{"formula": "second transition state in the aqueous cleavage of the Ge-N bond of Ge(OH)3-NHGe(OH)3 (a cluster model of the oxidised surface of a nitride of Ge) by HF2⁻", "case": "3 further explicit waters, etchant at 1 mol/L, associative path; at this point: H transfer", "xc": "B3LYP-D4/C-PCM", "Ge-N bond distance (bond to the leaving group) [Å]": 1.905, "absolute value of the imaginary frequency [cm-1]": 814}